DFT results

At the PBEsol (partly with r²SCAN force constants) + T-matrix and Boltzmann transport level, P incorporated on the In sublattice (P_In) in ZnInGaO4 in R3m, #160 (ordered model, q = +2, n_def = 1×10²⁰ cm⁻³, T = 300 K, BTE-RTA without phonon-carrier scattering) (remark: the same calculation in r2SCAN missed its lab check on dopants that give free carriers; the defect's scattering is probably a little low; the real, disordered material conducts heat much less well) shows a frequency below which phonons contribute 50% of κ_L of 1.3 THz and a phonon MFP at 50% thermal conductivity accumulation of 250 nm.
According to r²SCAN + T-matrix and Boltzmann transport, N on Si's site in diamond cubic Si in Fd-3m (neutral, 1 unpaired electron, N relaxed off the site, 1e20 defects/cm³, 300 K, relaxation-time approximation) (remark: this method missed its lab check; leaves out scattering by the defect's spin or reorientation) has a frequency below which phonons contribute 50% of κ_L of 1.7 THz and a phonon MFP at 50% thermal conductivity accumulation of 1500 nm.
According to PBEsol (partly with r²SCAN force constants) + T-matrix and Boltzmann transport, F incorporated on the C sublattice (F_C) in 4H-SiC (4H polytype, hexagonal C site, charge state +1, F relaxed off-center, free-carrier scattering neglected, defect concentration 1×10²⁰ cm⁻³, RTA at 300 K) (remark: the same calculation in r2SCAN missed its lab check on dopants that give free carriers; the defect's scattering is probably a little low; from a small supercell, whose images affect the defect strongly; rough, as an atom is too loosely held to be harmonic) has a frequency below which phonons contribute 50% of κ_L of 2.6 THz and a phonon MFP at 50% thermal conductivity accumulation of 1100 nm.
At the r²SCAN + T-matrix and Boltzmann transport level, C incorporated on the Al sublattice (C_Al) in wurtzite AlN (neutral, off-center C, 1 unpaired electron, defect concentration 1×10²⁰ cm⁻³, 300 K, RTA) (remark: this method missed its lab check; leaves out scattering by the defect's spin or reorientation) shows a frequency below which phonons contribute 50% of κ_L of 3.5 THz and a phonon MFP at 50% thermal conductivity accumulation of 560 nm.
According to r²SCAN + T-matrix and Boltzmann transport, Cr incorporated on the Al sublattice (Cr_Al) in alpha-Al2O3 in R-3c, #167 (neutral defect with 3 unpaired electrons, concentration 1 × 10²⁰ cm⁻³, T = 300 K, RTA) (remark: this method missed its lab check; leaves out scattering by the defect's spin or reorientation) has a frequency below which phonons contribute 50% of κ_L of 4.8 THz and a phonon MFP at 50% thermal conductivity accumulation of 52 nm.
According to HSE06 (partly with r²SCAN force constants) + T-matrix and Boltzmann transport, interstitial Mn in C in Fd-3m (charge +1, no free-carrier scattering, 1e20 defects/cm³, 300 K, relaxation-time approximation) (remark: the same calculation in r2SCAN missed its lab check on dopants that give free carriers; from a small supercell, whose images affect the defect strongly) has a frequency below which phonons contribute 50% of κ_L of 3.5 THz and a phonon MFP at 50% thermal conductivity accumulation of 860 nm.